Relaxed structures from a DFT study of S on N's site at the perfect basal screw dislocation in AlN (P63mc)

They can include metastable forms and reference structures, such as a clean host or a free molecule. Learned potentials proposed many of the starting structures, and made any amorphous part.

The defect in the dipole's cell (Al288N287S, charge +1), relaxed in r2SCAN:
576
Lattice="16.2484 -14.9327 1.5532 16.1962 14.9327 -1.5536 0 0 12.4276" pbc="T T T"
N 22.73 7.18 -0.665
Al 10.142 7.749 -0.584
Al 20.935 7.779 -0.485
N 20.94 9.674 -0.46
N 20.935 4.716 -0.384
Al 11.948 5.281 -0.385
N 11.937 7.176 -0.434
N 17.332 7.184 -0.372
Al 15.537 7.77 -0.36
N 15.539 9.665 -0.358
Al 11.948 10.235 -0.438
Al 17.332 10.259 -0.356
N 15.542 4.692 -0.283
Al 17.331 5.29 -0.299
N 17.329 12.154 -0.285
Al 15.539 12.74 -0.256
N 11.928 2.197 -0.166
Al 20.905 2.827 -0.235
N 17.319 2.201 -0.13
Al 15.528 2.795 -0.137
N 15.555 -0.293 0.113
Al 17.336 0.303 0.085
N 20.931 -0.297 0.206
Al 11.956 0.295 0.156
N 3.775 2.207 0.183
Al 29.069 2.801 0.186
Al 15.554 -2.191 0.261
N 10.198 -0.3 0.349
N 25.452 2.215 0.335
N 11.961 -2.791 0.354
Al 20.951 -2.202 0.387
Al 10.175 -2.185 0.5
Al 22.618 0.431 0.507
Al 7.442 2.795 0.516
N 10.161 -5.261 0.62
N 22.728 -2.829 0.629
N 7.439 4.693 0.58
Al 25.461 5.297 0.602
Al 22.736 -4.729 0.661
Al 6.536 -4.662 0.927
N 9.218 7.168 0.949
Al 23.645 7.777 0.865
N 26.4 -5.288 0.957
N 6.524 -2.764 0.958
Al 23.7 2.839 1.017
N 23.675 4.711 0.96
Al 9.227 5.269 0.958
Al 26.414 -2.214 1.086
N 20.026 7.192 1.085
Al 12.843 7.763 1.128
N 12.847 9.657 1.121
Al 20.029 10.261 1.111
N 28.196 -2.802 1.213
Al 4.734 -2.192 1.171
N 9.178 2.196 1.234
N 12.85 4.691 1.196
Al 20.022 5.303 1.171
N 14.637 7.179 1.194
Al 18.23 7.777 1.174
N 18.234 9.671 1.188
Al 14.641 10.249 1.199
N 26.47 -0.319 1.297
Al 6.482 0.331 1.304
N 18.234 4.7 1.261
Al 14.641 5.283 1.255
N 14.641 12.144 1.282
Al 18.23 12.744 1.277
N 4.721 -0.295 1.374
N 31.786 -0.293 1.447
Al 28.233 0.292 1.442
N 14.627 2.199 1.433
N 19.992 2.199 1.355
Al 12.838 2.796 1.374
Al 18.21 2.804 1.4
Al 1.127 0.304 1.466
Al 14.647 0.299 1.648
N 14.656 -12.734 1.674
Al 18.242 -12.132 1.699
N 12.87 -0.297 1.724
N 18.226 -0.299 1.672
Al 19.987 0.308 1.695
N 28.168 2.192 1.733
N 18.253 -10.234 1.84
N 14.656 -2.784 1.83
Al 18.241 -2.199 1.832
Al 4.682 2.81 1.779
N 12.87 -10.24 1.916
Al 14.664 -9.647 1.853
Al 20.044 -9.642 1.929
N 14.654 -7.752 1.914
Al 18.247 -7.163 1.93
N 18.248 -5.267 1.918
Al 14.654 -4.679 1.913
N 20.035 -2.787 1.932
Al 12.863 -2.192 1.879
Al 9.221 0.28 1.895
N 6.438 2.184 1.937
Al 26.404 2.812 1.909
N 20.043 -7.749 2.017
Al 12.861 -7.159 1.986
N 12.862 -5.269 1.997
Al 20.04 -4.686 1.994
N 23.726 -0.311 1.98
N 9.237 -2.77 2.098
N 26.383 4.692 2.111
Al 6.503 5.269 2.126
N 9.245 -7.746 2.167
Al 23.673 -7.184 2.244
N 23.683 -5.282 2.216
Al 9.248 -4.668 2.19
Al 23.68 -2.212 2.173
N 22.728 7.183 2.443
N 7.455 -5.257 2.455
Al 25.476 -4.693 2.488
Al 7.455 -2.18 2.5
Al 22.728 5.292 2.523
Al 10.136 7.759 2.518
N 25.461 -2.786 2.583
N 10.158 4.687 2.556
Al 20.934 7.78 2.62
N 20.94 9.674 2.646
N 3.824 -2.777 2.725
N 7.502 -0.285 2.711
N 22.659 2.148 2.672
N 20.937 4.705 2.719
Al 11.945 5.283 2.722
N 11.932 7.18 2.673
N 17.331 7.184 2.735
Al 15.536 7.77 2.747
Al 11.94 10.239 2.667
Al 29.101 -2.204 2.799
Al 25.449 0.272 2.833
Al 10.153 2.801 2.777
N 15.54 4.693 2.823
Al 17.329 5.291 2.807
N 15.54 9.664 2.75
Al 17.333 10.258 2.751
N 17.33 12.153 2.822
N 11.927 2.196 2.941
Al 20.902 2.809 2.86
Al 15.539 12.74 2.852
N 2.029 -0.291 2.993
N 29.117 -0.307 2.97
Al 3.81 0.314 2.977
Al 30.892 0.298 3.025
N 17.313 2.2 2.976
Al 15.524 2.796 2.969
N 17.345 -12.731 3.23
Al 15.559 -12.137 3.245
N 15.546 -0.294 3.222
Al 17.323 0.303 3.196
N 20.937 -0.307 3.282
Al 11.955 0.294 3.262
N 3.775 2.205 3.291
Al 29.074 2.798 3.3
N 15.561 -10.241 3.391
Al 17.353 -9.646 3.402
N 17.342 -2.784 3.392
Al 15.549 -2.192 3.369
Al 22.703 0.302 3.391
N 25.402 2.185 3.426
N 20.954 -10.225 3.481
Al 11.975 -9.64 3.499
N 17.348 -7.751 3.474
N 11.954 -7.748 3.547
Al 15.553 -7.163 3.468
N 15.554 -5.269 3.468
Al 17.345 -4.68 3.463
N 11.96 -2.792 3.461
Al 20.944 -2.21 3.487
N 10.198 -0.301 3.455
Al 20.954 -7.17 3.586
N 20.96 -5.27 3.561
Al 11.958 -4.682 3.558
Al 10.175 -2.186 3.606
Al 7.443 2.793 3.624
Al 10.159 -7.156 3.706
N 10.161 -5.262 3.728
Al 22.753 -4.686 3.737
N 22.737 -2.784 3.704
N 7.441 4.689 3.688
Al 25.448 5.284 3.708
N 22.749 -7.763 3.766
Al 6.536 -4.662 4.033
Al 23.644 7.779 3.972
N 26.39 -5.273 4.054
N 6.524 -2.765 4.065
Al 23.661 2.793 4.097
N 23.659 4.683 4.056
Al 9.226 5.273 4.063
N 9.215 7.175 4.054
Al 26.406 -2.198 4.187
N 20.026 7.189 4.189
Al 12.841 7.765 4.234
N 12.844 9.658 4.226
Al 20.029 10.261 4.218
N 28.188 -2.8 4.32
Al 4.734 -2.192 4.279
N 9.178 2.193 4.342
N 12.849 4.692 4.302
Al 20.021 5.299 4.273
N 14.635 7.18 4.301
Al 18.231 7.777 4.28
N 18.235 9.67 4.294
Al 14.638 10.251 4.304
N 26.43 -0.311 4.359
Al 6.482 0.331 4.411
N 18.232 4.7 4.367
Al 14.639 5.284 4.362
N 14.636 12.146 4.388
Al 18.232 12.744 4.383
N 4.722 -0.295 4.482
Al 28.192 0.291 4.529
N 14.623 2.199 4.54
N 19.992 2.201 4.454
Al 12.836 2.797 4.481
Al 18.208 2.804 4.503
N 31.789 -0.295 4.557
Al 1.128 0.304 4.574
N 14.66 -12.735 4.785
Al 18.243 -12.132 4.807
N 12.866 -0.298 4.832
N 18.236 -0.295 4.771
Al 14.641 0.299 4.756
Al 20.009 0.312 4.773
N 28.149 2.193 4.833
N 18.254 -10.234 4.948
N 14.653 -2.786 4.938
Al 18.241 -2.196 4.936
Al 4.683 2.81 4.886
N 12.874 -10.242 5.026
Al 14.666 -9.647 4.961
Al 20.045 -9.641 5.034
N 14.654 -7.753 5.022
Al 18.248 -7.164 5.036
N 18.25 -5.268 5.024
Al 14.653 -4.68 5.02
N 20.034 -2.788 5.037
Al 12.861 -2.193 4.987
N 23.733 -0.308 5.016
Al 9.222 0.279 5.002
N 6.438 2.184 5.045
Al 26.374 2.797 4.998
N 20.043 -7.747 5.121
Al 12.861 -7.162 5.094
N 12.861 -5.271 5.104
Al 20.044 -4.686 5.097
N 9.237 -2.769 5.205
N 26.373 4.683 5.214
Al 6.503 5.269 5.229
N 9.239 -7.754 5.273
Al 23.669 -7.174 5.343
N 23.678 -5.268 5.31
Al 9.248 -4.667 5.297
Al 23.676 -2.207 5.264
N 22.728 7.178 5.547
N 7.455 -5.256 5.562
Al 25.472 -4.684 5.589
Al 7.455 -2.18 5.607
Al 22.725 5.284 5.622
Al 10.136 7.764 5.621
N 25.457 -2.778 5.691
N 10.158 4.686 5.662
Al 20.934 7.778 5.725
N 3.825 -2.777 5.832
N 7.503 -0.286 5.818
N 22.654 2.176 5.774
N 20.931 4.709 5.826
Al 11.945 5.284 5.829
N 11.931 7.181 5.78
N 17.331 7.185 5.841
N 20.94 9.673 5.752
Al 11.94 10.241 5.772
Al 29.094 -2.199 5.901
Al 25.444 0.265 5.916
Al 10.153 2.8 5.883
N 15.539 4.693 5.929
Al 17.328 5.292 5.912
Al 15.536 7.771 5.853
N 15.54 9.665 5.855
Al 17.333 10.259 5.857
N 17.329 12.154 5.928
N 11.928 2.195 6.049
Al 20.895 2.816 5.961
Al 15.539 12.741 5.956
N 2.032 -0.291 6.1
N 29.101 -0.302 6.062
Al 3.812 0.315 6.084
Al 30.882 0.297 6.125
N 17.31 2.201 6.08
Al 15.522 2.797 6.075
N 17.345 -12.731 6.338
N 15.544 -0.295 6.325
Al 17.32 0.303 6.293
Al 15.559 -12.137 6.354
N 20.931 -0.299 6.372
Al 11.956 0.294 6.371
Al 22.689 0.327 6.375
N 3.776 2.206 6.398
Al 29.062 2.797 6.4
N 15.562 -10.241 6.499
Al 17.353 -9.646 6.509
N 17.341 -2.785 6.496
Al 15.549 -2.193 6.474
N 25.395 2.18 6.535
N 20.955 -10.225 6.587
Al 11.967 -9.646 6.604
N 17.347 -7.751 6.581
Al 15.553 -7.163 6.575
N 15.553 -5.269 6.574
Al 17.345 -4.681 6.567
N 11.96 -2.792 6.569
Al 20.943 -2.207 6.586
N 10.198 -0.301 6.564
N 11.95 -7.752 6.653
Al 20.954 -7.171 6.691
N 20.959 -5.271 6.667
Al 11.957 -4.683 6.665
Al 10.175 -2.185 6.715
Al 7.443 2.795 6.731
Al 10.157 -7.159 6.811
N 10.161 -5.264 6.835
Al 22.751 -4.683 6.831
N 22.734 -2.781 6.801
N 7.439 4.693 6.796
Al 25.448 5.286 6.811
N 22.749 -7.763 6.868
Al 6.536 -4.663 7.141
Al 23.642 7.774 7.078
N 26.388 -5.267 7.158
N 6.524 -2.765 7.173
Al 23.663 2.812 7.186
N 23.659 4.695 7.161
Al 9.227 5.27 7.168
N 9.217 7.17 7.156
Al 26.403 -2.196 7.292
N 20.024 7.195 7.295
Al 12.843 7.765 7.339
N 12.847 9.659 7.33
Al 20.029 10.26 7.324
N 28.186 -2.798 7.427
Al 4.734 -2.192 7.386
N 9.179 2.196 7.449
N 12.85 4.691 7.408
Al 20.016 5.307 7.376
N 14.637 7.18 7.407
Al 18.229 7.779 7.387
N 18.234 9.671 7.401
Al 14.641 10.251 7.41
N 26.428 -0.309 7.46
Al 6.483 0.332 7.518
N 18.229 4.702 7.472
Al 14.641 5.284 7.469
N 14.639 12.146 7.493
Al 18.231 12.744 7.489
N 4.723 -0.295 7.589
Al 28.192 0.292 7.628
N 14.628 2.199 7.649
N 19.984 2.206 7.558
Al 12.839 2.796 7.588
Al 18.2 2.807 7.607
N 31.788 -0.294 7.657
Al 1.127 0.305 7.677
N 14.652 -12.735 7.889
Al 18.243 -12.132 7.914
N 12.871 -0.297 7.94
N 18.219 -0.299 7.869
Al 14.647 0.299 7.865
Al 19.974 0.315 7.851
N 28.145 2.193 7.94
N 14.656 -2.785 8.046
Al 18.238 -2.199 8.04
Al 4.684 2.812 7.993
N 12.869 -10.243 8.131
N 18.254 -10.234 8.055
Al 14.662 -9.648 8.067
Al 20.045 -9.642 8.139
N 14.653 -7.753 8.128
Al 18.246 -7.163 8.142
N 18.246 -5.268 8.129
Al 14.654 -4.68 8.127
N 20.032 -2.79 8.138
Al 12.863 -2.192 8.094
N 23.717 -0.288 8.058
Al 9.222 0.281 8.11
Al 26.37 2.802 8.095
N 20.042 -7.749 8.225
Al 12.859 -7.162 8.199
N 12.862 -5.271 8.211
Al 20.038 -4.689 8.198
N 6.438 2.185 8.152
N 9.237 -2.77 8.312
N 26.37 4.685 8.32
Al 6.505 5.276 8.338
N 9.24 -7.753 8.379
Al 23.673 -7.183 8.44
N 23.681 -5.28 8.402
Al 9.247 -4.669 8.403
Al 23.666 -2.198 8.36
N 7.454 -5.259 8.668
Al 25.471 -4.682 8.694
Al 7.455 -2.179 8.714
Al 22.725 5.28 8.732
N 22.728 7.176 8.656
Al 10.141 7.752 8.72
N 25.449 -2.766 8.803
N 10.158 4.691 8.77
Al 20.934 7.777 8.833
N 3.825 -2.778 8.939
N 7.503 -0.285 8.925
N 22.637 2.244 8.864
N 20.921 4.727 8.933
Al 11.948 5.282 8.936
N 11.935 7.178 8.886
N 17.332 7.185 8.95
N 20.94 9.672 8.859
Al 11.946 10.24 8.875
Al 29.099 -2.199 9.004
Al 25.457 0.286 9.007
Al 10.153 2.803 8.991
N 15.542 4.692 9.037
Al 17.33 5.292 9.022
Al 15.537 7.771 8.96
N 15.539 9.665 8.963
Al 17.333 10.26 8.964
N 17.329 12.155 9.035
Al 20.867 2.849 9.065
Al 15.538 12.741 9.063
N 2.03 -0.29 9.206
N 29.114 -0.302 9.157
Al 3.811 0.316 9.19
Al 30.891 0.299 9.226
Al 22.553 0.431 9.246
N 11.928 2.197 9.156
N 17.321 2.201 9.192
Al 15.529 2.795 9.185
N 17.343 -12.73 9.443
N 15.555 -0.293 9.437
N 20.892 -0.303 9.447
Al 17.336 0.303 9.409
Al 15.557 -12.136 9.457
Al 11.957 0.295 9.477
N 3.775 2.208 9.504
Al 29.066 2.802 9.5
N 15.561 -10.24 9.604
Al 17.352 -9.645 9.615
N 17.348 -2.78 9.607
Al 15.553 -2.191 9.583
N 25.393 2.185 9.643
N 20.956 -10.22 9.695
Al 11.965 -9.643 9.709
N 17.348 -7.75 9.688
Al 15.554 -7.162 9.681
N 15.556 -5.267 9.682
Al 17.347 -4.678 9.676
N 11.961 -2.791 9.676
Al 20.941 -2.213 9.687
N 10.199 -0.3 9.67
N 11.95 -7.75 9.76
Al 20.945 -7.179 9.797
N 20.941 -5.283 9.772
Al 11.957 -4.682 9.771
Al 10.175 -2.185 9.821
Al 7.443 2.797 9.837
Al 10.156 -7.157 9.917
N 10.161 -5.263 9.941
Al 22.728 -4.728 9.906
N 22.721 -2.834 9.886
N 7.44 4.696 9.902
Al 25.442 5.29 9.916
N 22.751 -7.748 9.977
Al 6.535 -4.662 10.247
Al 23.642 7.778 10.184
N 26.397 -5.281 10.253
N 6.524 -2.765 10.279
Al 23.653 2.788 10.327
N 23.656 4.681 10.277
Al 9.226 5.277 10.276
N 9.215 7.186 10.265
Al 26.412 -2.193 10.404
N 20.025 7.197 10.406
Al 12.843 7.763 10.447
N 12.845 9.658 10.438
Al 20.029 10.26 10.431
N 28.193 -2.797 10.53
Al 4.734 -2.191 10.492
N 12.851 4.69 10.515
Al 20.019 5.31 10.494
N 14.637 7.179 10.514
Al 18.229 7.78 10.495
N 18.234 9.672 10.508
Al 14.64 10.251 10.518
N 26.47 -0.297 10.575
Al 6.482 0.332 10.624
N 9.178 2.196 10.555
N 18.235 4.699 10.582
Al 14.642 5.283 10.576
N 14.639 12.147 10.601
Al 18.231 12.744 10.597
N 4.722 -0.294 10.695
Al 28.231 0.296 10.723
N 20.012 2.208 10.675
Al 12.84 2.795 10.695
Al 18.217 2.801 10.722
N 31.785 -0.293 10.765
Al 1.127 0.304 10.785
N 14.628 2.199 10.755
N 14.653 -12.734 10.994
Al 18.242 -12.132 11.02
N 12.871 -0.296 11.046
N 18.256 -0.29 10.989
Al 14.648 0.299 10.971
Al 20.037 0.317 10.999
N 28.153 2.198 11.045
Al 4.683 2.812 11.1
N 12.87 -10.24 11.236
N 18.253 -10.234 11.161
Al 14.664 -9.646 11.172
Al 20.043 -9.643 11.248
N 14.654 -7.752 11.235
Al 18.247 -7.162 11.25
N 18.252 -5.264 11.238
Al 14.655 -4.678 11.234
N 14.656 -2.784 11.152
Al 12.864 -2.192 11.201
Al 18.25 -2.191 11.151
S 23.725 -0.302 11.163
Al 9.222 0.281 11.216
Al 26.388 2.836 11.186
N 20.041 -7.751 11.335
Al 12.861 -7.159 11.305
N 12.862 -5.269 11.317
Al 20.044 -4.684 11.312
N 20.048 -2.778 11.253
N 6.438 2.186 11.258
N 9.237 -2.769 11.419
N 26.376 4.704 11.422
Al 6.504 5.276 11.444
N 9.237 -7.75 11.486
N 23.677 -5.228 11.523
Al 9.247 -4.667 11.51
Al 23.679 -2.557 11.496
Al 23.67 -7.164 11.553
N 7.454 -5.256 11.775
Al 25.514 -4.733 11.81
Al 7.455 -2.179 11.821
Al 22.731 5.286 11.843
N 25.494 -2.834 11.909
N 10.158 4.691 11.875
N 3.825 -2.777 12.045
N 7.502 -0.285 12.032
Al 29.099 -2.2 12.114
N 22.67 2.197 12.065
Al 10.153 2.802 12.096
Al 25.685 0.379 12.213
N 2.029 -0.29 12.313
N 29.108 -0.298 12.278
Al 3.81 0.316 12.297
Al 30.891 0.299 12.339
N 17.343 -12.731 12.55
Al 15.558 -12.136 12.564
N 15.56 -10.24 12.711
Al 17.352 -9.645 12.722
N 17.348 -2.781 12.71
N 20.956 -10.221 12.802
Al 11.973 -9.636 12.815
N 17.348 -7.749 12.795
Al 15.554 -7.161 12.789
N 15.555 -5.267 12.788
Al 17.347 -4.678 12.782
N 11.953 -7.745 12.866
Al 20.946 -7.178 12.906
N 20.948 -5.281 12.885
Al 11.958 -4.682 12.877
Al 10.158 -7.156 13.023
N 22.752 -7.748 13.082
